First-principles data

Task: estimate the B2GP-PLYP-D3(BJ)//ωB97X-D3(BJ) result for electron-attachment-induced C2H4 loss from gas-phase WOCl4(C2H4) giving WOCl4⁻ (remark: not checked against measurements).
Answer: minimum energy thermochemically required for the reaction at 0 K -3.18 eV

Task: estimate the CCSD(T)//ωB97X-D3(BJ) result for the gas-phase dissociative electron attachment e⁻ + GaMe2(NHMe) → GaMe(NHMe) + CH3⁻ (remark: not checked against measurements).
Answer: minimum energy thermochemically required for the reaction at 0 K 3.25 eV

Q: What does B2GP-PLYP-D3(BJ)//ωB97X-D3(BJ) give for the gas-phase dissociative electron attachment e⁻ + Hhfac → CF3C(OH)CC(O)CF3 + H⁻ (parent molecule: hexafluoroacetylacetone (enol)) (remark: not checked against measurements)?
A: The minimum energy thermochemically required for the reaction at 0 K is 4.55 eV.

Task: estimate the ωB97M-V//ωB97X-D3(BJ) result for the gas-phase dissociative electron attachment e⁻ + HfCl3(OiPr) → HfCl3 + OiPr⁻ (remark: not checked against measurements).
Answer: minimum energy thermochemically required for the reaction at 0 K 3.74 eV

Q: What does CCSD(T)//ωB97X-D3(BJ) give for the gas-phase dissociative ionization e⁻ + PdOBr → PdO + Br⁺ + 2 e⁻ (remark: not checked against measurements)?
A: The minimum energy thermochemically required for the reaction at 0 K is 14.30 eV.

Q: What does PBE0-D3(BJ)//ωB97X-D3(BJ) give for F⁻ formation from gaseous ZrF4(NH3) by electron-induced ion-pair dissociation, leaving ZrF3(NH3)⁺ (remark: not checked against measurements)?
A: The minimum energy thermochemically required for the reaction at 0 K is 9.36 eV.

Q: What does ωB97M-V//ωB97X-D3(BJ) give for the gas-phase dissociative electron attachment e⁻ + MoO2Cl2(OMe2) → MoO2Cl2⁻ + Me2O (remark: not checked against measurements)?
A: The minimum energy thermochemically required for the reaction at 0 K is -2.30 eV.

Task: estimate the r2SCAN-D4//ωB97X-D3(BJ) result for the gas-phase dissociative electron attachment e⁻ + SnMe2F2 → SnMeF2⁻ + CH3 (remark: not checked against measurements).
Answer: minimum energy thermochemically required for the reaction at 0 K -0.09 eV

Task: estimate the PBE0-D3(BJ)//ωB97X-D3(BJ) result for the gas-phase ion-pair formation e⁻ + CuCp(CNMe) → Cu(CNMe)⁺ + Cp⁻ + e⁻ (CNMe: methyl isocyanide) (remark: not checked against measurements).
Answer: minimum energy thermochemically required for the reaction at 0 K 7.44 eV

Task: estimate the CCSD(T)//ωB97X-D3(BJ) result for H⁻ formation from gaseous TaH2F2 by electron-induced ion-pair dissociation, leaving TaHF2⁺ (remark: not checked against measurements).
Answer: minimum energy thermochemically required for the reaction at 0 K 10.48 eV

Task: estimate the r2SCAN-D4//ωB97X-D3(BJ) result for the gas-phase DEA reaction SbClBr + e⁻ → SbBr + Cl⁻ (remark: not checked against measurements).
Answer: minimum energy thermochemically required for the reaction at 0 K -0.33 eV

Q: What does PBE0-D3(BJ)//ωB97X-D3(BJ) give for dissociative ionization of gaseous ZrF4(CO) into ZrF3(CO) + F⁺ + 2 e⁻ by electron impact (remark: not checked against measurements)?
A: The minimum energy thermochemically required for the reaction at 0 K is 23.55 eV.

Q: What does ωB97M-V//ωB97X-D3(BJ) give for the gas-phase ion-pair formation e⁻ + Mo(NtBu)H → Mo(NtBu)⁺ + H⁻ + e⁻ (remark: not checked against measurements)?
A: The minimum energy thermochemically required for the reaction at 0 K is 8.24 eV.

Task: estimate the B2GP-PLYP-D3(BJ)//ωB97X-D3(BJ) result for the gas-phase dissociative ionization e⁻ + InMe2(nBu) → InMe2⁺ + nBu + 2 e⁻ (remark: not checked against measurements).
Answer: minimum energy thermochemically required for the reaction at 0 K 8.30 eV

Task: estimate the r2SCAN-D4//ωB97X-D3(BJ) result for the gas-phase dissociative ionization e⁻ + Zr(OMe)4(CO) → Zr(OMe)3(CO)⁺ + OCH3 + 2 e⁻ (remark: not checked against measurements).
Answer: minimum energy thermochemically required for the reaction at 0 K 9.61 eV

Task: estimate the ωB97M-V//ωB97X-D3(BJ) result for the gas-phase dissociative ionization e⁻ + GeMeI3 → GeMeI2⁺ + I + 2 e⁻ (remark: not checked against measurements).
Answer: minimum energy thermochemically required for the reaction at 0 K 9.75 eV

Task: estimate the PBE0-D3(BJ)//ωB97X-D3(BJ) result for the gas-phase dissociative ionization e⁻ + SnMe3Ph → SnMe3 + Ph⁺ + 2 e⁻ (remark: not checked against measurements).
Answer: minimum energy thermochemically required for the reaction at 0 K 11.55 eV

Q: What does PBE0-D3(BJ)//ωB97X-D3(BJ) give for the gas-phase dissociative ionization e⁻ + HfCl(NMe2)3 → Hf(NMe2)3 + Cl⁺ + 2 e⁻ (remark: not checked against measurements)?
A: The minimum energy thermochemically required for the reaction at 0 K is 18.57 eV.

Q: What does ωB97M-V//ωB97X-D3(BJ) give for the gas-phase dissociative ionization e⁻ + AlCpMe2 → AlMe2 + Cp⁺ + 2 e⁻ (remark: not checked against measurements)?
A: The minimum energy thermochemically required for the reaction at 0 K is 11.83 eV.

Q: What does PBE0-D3(BJ)//ωB97X-D3(BJ) give for the gas-phase dissociative ionization e⁻ + Si(NH2)(OMe)3 → Si(NH2)(OMe)2⁺ + OCH3 + 2 e⁻ (remark: not checked against measurements)?
A: The minimum energy thermochemically required for the reaction at 0 K is 10.88 eV.

Q: What does PBE0-D3(BJ)//ωB97X-D3(BJ) give for the gas-phase dissociative ionization e⁻ + SnH2(OMe2) → SnH2 + Me2O⁺ + 2 e⁻ (remark: not checked against measurements)?
A: The minimum energy thermochemically required for the reaction at 0 K is 10.21 eV.

Q: What does CCSD(T)//ωB97X-D3(BJ) give for the gas-phase dissociative electron attachment e⁻ + WH2Cl → WH2⁻ + Cl (remark: not checked against measurements)?
A: The minimum energy thermochemically required for the reaction at 0 K is 3.61 eV.

Q: What does B2GP-PLYP-D3(BJ)//ωB97X-D3(BJ) give for O⁻ formation from gaseous NiO(OH) by electron-induced ion-pair dissociation, leaving Ni(OH)⁺ (remark: not checked against measurements)?
A: The minimum energy thermochemically required for the reaction at 0 K is 10.59 eV.

Q: What does r2SCAN-D4//ωB97X-D3(BJ) give for the gas-phase dissociative ionization e⁻ + CuCl(vtms) → Cu(vtms) + Cl⁺ + 2 e⁻ (vtms: vinyltrimethylsilane) (remark: not checked against measurements)?
A: The minimum energy thermochemically required for the reaction at 0 K is 18.32 eV.